Computed values

When the reaction WF6 → WF5* + F* (dissociative adsorption) on Co(0001) surface, no adsorbates or surface termination groups (A = 0.84 nm² per surface cell) is calculated with RPBE//r2SCAN+rVV10 (remark: r2SCAN+rVV10 missed its lab check on barriers; a higher saddle may lie on the way; the saddle covers only a later part of the step), the activation barrier from the start of the path is -0.03 eV, the saddle-point energy relative to the separated reactants is 1.48 eV and the overall energy barrier (largest rise from any state to a later one) is 1.50 eV. We ran HSE06-D3(BJ)//r2SCAN+rVV10 with a ωB97M-V cluster correction on the reaction B(CH3)3(g) → B(CH3)2* + CH3* (dissociative adsorption) at two bonded surface atoms (bare Ge and bare Ge) on otherwise H-saturated Ge(110) (A = 1.36 nm² per surface cell) (remark: r2SCAN+rVV10 missed its lab check on barriers) and found that its activation energy with respect to the adsorbed reactant is 0.86 eV, its saddle-point energy relative to the separated reactants is 0.41 eV, its reverse activation barrier Ea(rev) is 1.69 eV and its overall energy barrier (largest rise from any state to a later one) is 0.86 eV. When the etch step (*Si)Ge(OH)3 + H2O(g) + H2O(g) → *SiH + Ge(OH)4(g) + H2O(g) (H2O breaking the last Ge-Si back bond, with a second H2O as the proton's relay; once the site has reacted with 2 H2O) on (2×1)-reconstructed Si0.5Ge0.5(100) surface with each dimer atom terminated by one hydrogen atom (surface Ge with pre-reaction bonds to O of 1.78, 1.79 and 1.80 Å and to Si of 2.40 Å, of which the 2.40 Å one breaks, lateral cell area 1.22 nm²) is calculated with r2SCAN+rVV10 (remark: this method missed its lab check on barriers; one random arrangement of the alloy; the relay never takes the proton), the reaction barrier measured from the adsorbed initial state is 2.01 eV and the relative TS energy (separated reactants = 0) is 1.00 eV. When the etch step Br2(g) → Br (on 1 Al) + Br (on 1 O), with the surface's O-Al formed (Br2 breaking its Br-Br bond) on Al2O3(0001) (α phase, clean surface) (simulation cell of 1.37 nm²) is calculated with RPBE//r2SCAN+rVV10 (remark: not checked against measurements), the reaction barrier measured from the adsorbed initial state is 0.62 eV, the relative TS energy (separated reactants = 0) is 0.34 eV and the reverse barrier (from the adsorbed state) is 0.47 eV. We ran rev-vdW-DF2//r2SCAN+rVV10 on the etch step (*O)2SiF2 + Cl(g) → (*O)SiClF2 + *O• (Cl• breaking the Si-O back bond, from the Si side) on amorphous-phase SiO2, θ(F) = 4.1 nm⁻² (one Si at the site coordinated before the step to F at 1.56 and 1.58 Å and O at 1.60 and 1.61 Å, 1.45 nm² simulation cell) (remark: r2SCAN+rVV10 missed its lab check on barriers; a lower path may exist; one patch of a glass that a learned potential made; one site of one small amorphous model; semilocal DFT tends to lower or remove radicals' barriers; the surface is metastable, as it has a lower form) and found that its reaction barrier with respect to the adsorbed reactant is 1.51 eV, its barrier height for the reverse reaction is 0.15 eV and its overall barrier (largest rise from any state to a later one) is 1.51 eV. When the ligand transfer F* + Ga(CH3)3 → CH3* + GaF(CH3)2, which hands CH3 to a top Zr atom (originally bonded to 6 F) on ZrF4(100) in the β phase (surface area of 1.54 nm² per cell) is calculated with ωB97M-V//r2SCAN+rVV10 (remark: r2SCAN+rVV10 missed its lab check on barriers; a higher saddle may lie on the way; a lower path may exist), the reaction barrier with respect to the adsorbed reactant is 0.12 eV, the transition-state energy vs. reactants at infinite separation is -0.75 eV and the reverse barrier height referenced to the adsorbed products is 0.23 eV. We ran r2SCAN on r2SCAN+rVV10 geometries on the reaction Zn-O + NH3 → Zn-NH2 + H-O of one molecule with one Zn-O bond in amorphous-phase ZnSnO3 (one representative 2.1 Å bond forming angles of 89°, 107° and 148° at O, with 6 O ligands on the attacked Zn and 3 Zn and 1 Sn on the leaving O) (remark: barely checked against measurements; a learned potential made the glass; other bonds change too; probably about 0.2 eV too low, to judge by coupled cluster on molecules; the search is unsure in glasses with a metal; includes the molecule's move from another atom, where it may react more easily) and found that its activation energy Ea from the lowest-energy pre-reaction state at the bond is 0.55 eV. We ran RPBE//r2SCAN+rVV10 on the reaction Si-H* + Mn(EtCp)2 → Si-Mn(EtCp)* + EtCpH (ligand exchange on a hydrogen-ended surface) on H-terminated Si(100)-(2×1) with one H per dimer atom (A = 1.18 nm² per surface cell) (remark: not checked against measurements; a higher saddle may lie on the way; a spin crossing wasn't calculated; its electronic state is in doubt; the path was followed in a higher electronic state; the saddle covers only a later part of the step) and found that its activation energy with respect to the adsorbed reactant is 1.94 eV and its overall activation energy, largest rise from any state to a later one, with desorption included is 1.94 eV. We ran ωB97M-V//r2SCAN+rVV10 on the ligand transfer F* + SOCl2 → Cl* + SOFCl, which hands Cl to a top In atom (originally bonded to 6 F) on InF3(01-12) (surface area of 1.17 nm² per cell) (remark: r2SCAN+rVV10 missed its lab check on barriers; the barrier may be largely the molecule's release from another site) and found that its reaction barrier with respect to the adsorbed reactant is 0.74 eV, its transition-state energy vs. reactants at infinite separation is 0.09 eV, its reverse barrier height referenced to the adsorbed products is 0.75 eV and its overall energy barrier, desorption included (largest energy rise from any state to any later state) is 0.74 eV. When the reaction Cl* + H* → HCl(g) (recombinative desorption) at two top atoms that face each other across a trough (In-Cl and As-H) on otherwise clean InAs(110) surface (A = 1.57 nm² per surface cell) is calculated with rev-vdW-DF2//r2SCAN+rVV10 (remark: r2SCAN+rVV10 missed its lab check on barriers), the E_act is 0.42 eV, the Eb,rev referenced to the adsorbed products is 0.01 eV and the overall activation energy, largest rise from any state to a later one, with desorption included is 0.89 eV. We ran ωB97M-V//r2SCAN+rVV10 on the reaction SiCl3* → SiCl2* + Cl* (further dissociation; following Si2Cl6 → SiCl3* + SiCl3*; the grafted Si is bonded to one O of the surface; SiCl3 = trichlorosilyl) on m-HfO2(-111) (clean) (A = 1.31 nm² per surface cell) (remark: not checked against measurements) and found that its E_act is 0.83 eV and its reverse activation barrier Ea(rev) is 0.85 eV. When the reaction B(C2H5)3(g) + NH2* → NH(B(C2H5)2)* + C2H6(g) (exchange with a surface group; the two bonds swap partners) at a surface Ga atom on otherwise clean GaN(10-10) surface (neighbouring N atom carrying H, lateral cell area 1.32 nm²) is calculated with HSE06-D3(BJ)//r2SCAN+rVV10 (remark: not checked against measurements), the forward barrier from an intermediate state is 1.25 eV, the saddle-point energy relative to the separated reactants is -0.95 eV and the Eb,rev referenced to the adsorbed products is 1.26 eV. When the etch step (*C)2(*CH)CH + I(g) → (*C)2(*CH)C• + HI(g) (I• taking H) on mono-H diamond(100)-(2×1), one H per dimer atom (surface area of 1.01 nm² per cell) is calculated with r2SCAN+rVV10 (remark: this method missed its lab check on barriers; no saddle was found; semilocal DFT tends to lower or remove radicals' barriers; the gas has taken charge in one state, which semilocal DFT tends to put too low), the reaction barrier with respect to the adsorbed reactant is 1.73 eV. We ran r2SCAN+rVV10 on the reaction C2H5* + H* → C2H6(g) (recombinative desorption) at two bonded surface atoms (Al-C2H5 and Sb-H) on otherwise clean AlSb(110) surface (A = 1.61 nm² per surface cell) (remark: this method missed its lab check on barriers) and found that its E_act is 1.10 eV and its Eb,rev referenced to the adsorbed products is 1.49 eV. We ran rev-vdW-DF2//r2SCAN+rVV10 on the etch step CH3F(g) → CH3 (on 3 W) + F (on 1 W) (CH3F breaking its C-F bond) on W(110) at zero adsorbate coverage (surface area of 1.13 nm² per cell) (remark: not checked against measurements; its electronic state is in doubt) and found that its reaction barrier with respect to the adsorbed reactant is 0.74 eV, its transition-state energy vs. reactants at infinite separation is 0.41 eV, its barrier height for the reverse reaction is 2.97 eV and its overall barrier (largest rise from any state to a later one) is 0.74 eV. We ran r2SCAN+rVV10 on the reaction N2H4 → NH2* + NH2* (dissociative adsorption) on Pt(111) surface, no adsorbates or surface termination groups (A = 1.07 nm² per surface cell) (remark: this method missed its lab check on barriers; a structure isn't fully relaxed; its electronic state is in doubt) and found that its activation energy with respect to the adsorbed reactant is 0.71 eV and its saddle-point energy relative to the separated reactants is -1.00 eV. When the etch step *Ga + *AsH + HF(g) + NH3(g) → *Ga-F + *AsH-H + NH3(g) (HF splitting its H-F bond over Ga and AsH, with NH3 as the proton's relay) on GaAs(100)-(2×2), ending in As dimers with one H each (surface area of 1.28 nm² per cell) is calculated with r2SCAN+rVV10 (remark: not checked against measurements; a higher saddle may lie on the way; a lower path may exist; the saddle covers only a later part of the step), the reaction barrier with respect to the adsorbed reactant is 0.97 eV and the transition-state energy vs. reactants at infinite separation is -0.18 eV. We ran r2SCAN+rVV10 on the ligand transfer F* + Si(CH3)3(NMe2) → NMe2* + SiF(CH3)3, which hands NMe2 to a top In atom (originally bonded to 3 O and 3 F) on fluorinated bixbyite In2O3(111), F areal density 3.4 × 10¹⁴ cm⁻² (surface area of 1.78 nm² per cell) (remark: this method missed its lab check on barriers; a higher saddle may lie on the way; the barrier may be largely the molecule's release from another site; the reagent may bind far more strongly at the surface's O) and found that its reaction barrier with respect to the adsorbed reactant is 1.78 eV. We ran ωB97M-V//r2SCAN+rVV10 on the reaction O-TiF3* + H2O → O-TiF2(OH)* + HF (co-reactant's ligand exchange; following O-H* + TiF4 → O-TiF3* + HF; the grafted Ti is bonded to one O and one OH of the surface) on anatase TiO2(001) ALD starting surface with 4.7 terminal hydroxyls (OH) per nm² (A = 1.28 nm² per surface cell) (remark: r2SCAN+rVV10 missed its lab check on barriers) and found that its activation energy with respect to the adsorbed reactant is 0.88 eV, its saddle-point energy relative to the separated reactants is 0.17 eV, its Eb,rev referenced to the adsorbed products is 0.09 eV and its overall activation energy, largest rise from any state to a later one, with desorption included is 1.17 eV. When the etch step (*N)2SiF2 + HCl(g) → (*N)SiClF2 + *NH (HCl breaking the Si-N back bond; once the site has reacted with 1 HF; the site also has a dative bond to *NH2) on β-Si3N4(0001) with 6.0 NH2 and 6.0 NH per nm² (1.50 nm² cell) is calculated with HSE06-D3(BJ)//r2SCAN+rVV10 (remark: r2SCAN+rVV10 missed its lab check on barriers; a higher saddle may lie on the way; a lower path may exist), the reaction barrier with respect to the adsorbed reactant is 3.06 eV, the transition-state energy vs. reactants at infinite separation is 1.96 eV and the barrier height for the reverse reaction is 1.77 eV. When the ligand transfer F* + AlCl3 → Cl* + AlFCl2, which hands Cl to a top Li atom (originally bonded to 5 F) on LiF(100) (surface area of 1.18 nm² per cell) is calculated with ωB97M-V//r2SCAN+rVV10 (remark: r2SCAN+rVV10 missed its lab check on barriers; a higher saddle may lie on the way; a lower path may exist), the reaction barrier with respect to the adsorbed reactant is 0.91 eV, the transition-state energy vs. reactants at infinite separation is -0.91 eV, the reverse barrier height referenced to the adsorbed products is 0.81 eV and the overall energy barrier, desorption included (largest energy rise from any state to any later state) is 1.85 eV. We ran HSE06-D3(BJ)//r2SCAN+rVV10 on the reaction GaCl3(g) → GaCl2* + Cl* (dissociative adsorption; GaCl2 goes to the In adatom and Cl to the N rest atom) at an adatom and the nearest rest atom (bare In and bare N) on clean InN(000-1)-(2×2) surface with In adatoms (A = 1.30 nm² per surface cell) (remark: r2SCAN+rVV10 missed its lab check on barriers; a higher saddle may lie on the way; a spin crossing wasn't calculated) and found that its activation energy with respect to the adsorbed reactant is 4.25 eV, its saddle-point energy relative to the separated reactants is -0.44 eV and its reverse activation barrier Ea(rev) is 0.98 eV. When the ligand transfer F* + BCl3 → Cl* + BFCl2, which hands Cl to a top Sc atom (originally bonded to 6 F) on ScF3(100) at its sixfold site (1.62 nm² cell) is calculated with rev-vdW-DF2//r2SCAN+rVV10 (remark: r2SCAN+rVV10 missed its lab check on barriers), the reaction barrier with respect to the adsorbed reactant is 0.27 eV, the transition-state energy vs. reactants at infinite separation is -0.66 eV, the reverse barrier height referenced to the adsorbed products is 0.82 eV and the overall energy barrier, desorption included (largest energy rise from any state to any later state) is 1.05 eV.